Calculations on the dissociation of [Ce(OH)$_2$(H$_2$O)$_5$]⁺ into [Ce(OH)$_3$(H$_2$O)$_3$], H$_2$O and H⁺ in water with ωB97M-V/C-PCM//B3LYP-D4 with no outer waters and a literature proton hydration energy (remark: the same calculation in ωB97M-V/SMD missed its lab check) yield an acid dissociation constant (pKa) at 25 °C of 8.6.
With ωB97M-V/SMD//B3LYP-D4 with no outer waters and a literature proton hydration energy, we obtain for the dissociation C$_4$H$_6$O$_6$ ⇌ C$_4$H$_5$O$_6$⁻ + H⁺ in water (ligand, in any protonation state: L-tartrate) (remark: this method missed its lab check; the method's mean absolute error on like measurements is 3.0 log units) an acid dissociation constant (pKa) at 25 °C of 1.7 and a standard Gibbs free energy of reaction at 25 °C of 9.8 kJ mol⁻¹.
Calculations on the dissociation C$_3$H$_4$N$_2$ ⇌ C$_3$H$_3$N$_2$⁻ + H⁺ in water (ligand, in any protonation state: imidazole) with ωB97M-V/C-PCM//B3LYP-D4 with no outer waters and a literature proton hydration energy (remark: the same calculation in ωB97M-V/SMD missed its lab check) yield an acid dissociation constant (pKa) at 25 °C of 17.7.
With ωB97M-V/SMD//B3LYP-D4 with no outer waters and a literature proton hydration energy, we obtain for the reaction C$_5$H$_6$N⁺(aq) ⇌ C$_5$H$_5$N(aq) + H⁺(aq) (ligand, in any protonation state: pyridine) (remark: this method missed its lab check; the method's mean absolute error on like measurements is 3.0 log units) an acid dissociation constant (pKa) at 25 °C of 3.0 and a standard Gibbs free energy of reaction at 25 °C of 17.0 kJ mol⁻¹.
With r2SCAN-D4/SMD//B3LYP-D4 with 12 explicit outer waters, we obtain for [In(C$_2$H$_7$NO)(H$_2$O)$_4$]³⁺(aq) ⇌ [In(C$_2$H$_7$NO)(OH)(H$_2$O)$_3$]²⁺(aq) + H⁺(aq) (ligand, in any protonation state: ethanolamine) (remark: the same calculation in ωB97M-V/SMD missed its lab check; the method's mean absolute error on like measurements is 2.6 log units; a structure keeps a stray imaginary mode; a species may have a lower form) an acid dissociation constant (pKa) at 25 °C of 1.3.
With PBE0-D3(BJ)/SMD//B3LYP-D4 with 12 explicit outer waters, we obtain for [Zr(OH)$_3$(H$_2$O)$_3$]⁺(aq) = [Zr(OH)$_4$(H$_2$O)$_2$](aq) + H⁺(aq) (remark: the same calculation in ωB97M-V/SMD missed its lab check; the method's mean absolute error on like measurements is 2.2 log units) an acid dissociation constant (pKa) at 25 °C of 5.2.
Calculations on the loss of H⁺ from the neutral complex [Ta(C$_3$H$_2$O$_4$)(OH)$_3$(H$_2$O)] to give [TaO(C$_3$H$_2$O$_4$)(OH)$_2$(H$_2$O)]⁻ in water (ligand, in any protonation state: malonate) with ωB97M-V/SMD//B3LYP-D4 with 12 explicit outer waters plus a DLPNO-CCSD(T) correction found without them (remark: the same calculation in ωB97M-V/SMD missed its lab check; the method's mean absolute error on like measurements is 1.9 log units) yield an acid dissociation constant (pKa) at 25 °C of -0.7.
Calculations on the dissociation of [Ag(C$_3$H$_4$N$_2$)(H$_2$O)$_2$]⁺ into [Ag(C$_3$H$_4$N$_2$)(OH)], H$_2$O and H⁺ in water (ligand, in any protonation state: imidazole) with ωB97M-V/SMD//B3LYP-D4 with no outer waters and a literature proton hydration energy (remark: this method missed its lab check; the method's mean absolute error on like measurements is 4.1 log units) yield an acid dissociation constant (pKa) at 25 °C of 8.3 and a standard Gibbs free energy of reaction at 25 °C of 47.5 kJ mol⁻¹.
With PBE0-D3(BJ)/SMD//B3LYP-D4 with 12 explicit outer waters, we obtain for the aqueous-phase deprotonation reaction [V(H$_2$O)$_6$]²⁺ → [V(OH)(H$_2$O)$_5$]⁺ + H⁺ (remark: the same calculation in ωB97M-V/SMD missed its lab check; the method's mean absolute error on like measurements is 2.2 log units) an acid dissociation constant (pKa) at 25 °C of 6.5.
Calculations on the loss of H⁺ from the neutral complex [Sb(C$_2$O$_4$)(OH)(H$_2$O)] to give [Sb(C$_2$O$_4$)(OH)$_2$]⁻ in water (ligand, in any protonation state: oxalate) with ωB97M-V/SMD//B3LYP-D4 with 12 explicit outer waters (remark: this method missed its lab check; the method's mean absolute error on like measurements is 1.6 log units) yield an acid dissociation constant (pKa) at 25 °C of 2.9 and a standard Gibbs free energy of reaction at 25 °C of 16.7 kJ mol⁻¹.
Calculations on the reaction C$_3$H$_8$NO$_3$⁺(aq) ⇌ C$_3$H$_7$NO$_3$(aq) + H⁺(aq) (ligand, in any protonation state: L-serinate) with r2SCAN-D4/SMD//B3LYP-D4 with 12 explicit outer waters (remark: the method's mean absolute error on like measurements is 2.0 log units) yield an acid dissociation constant (pKa) at 25 °C of 1.3.
With ωB97M-V/SMD//B3LYP-D4 with no outer waters and a literature proton hydration energy, we obtain for the aqueous equilibrium HNO2 ⇌ NO2⁻ + H⁺ (ligand, in any protonation state: nitrite) (remark: this method missed its lab check; the method's mean absolute error on like measurements is 3.0 log units) an acid dissociation constant (pKa) at 25 °C of 1.7 and a standard Gibbs free energy of reaction at 25 °C of 9.7 kJ mol⁻¹.